LAK on r²SCAN geometries run on amorphous InGaZnO4 of low density (4.75 g/cm³), O atom (bonded to 2 Ga and 1 Zn; 3.38 Å from the defect) at an O vacancy holding one H (charge +1; as H on metal; the missing O was bonded to 3 In; nearest metals In at 2.0 Å, In at 2.2 Å, In at 2.3 Å, Ga at 3.2 Å and Zn at 3.6 Å) (remark: such values missed their lab check; a learned potential made the glass) finished: C_Q(¹⁷O) = 5.27 MHz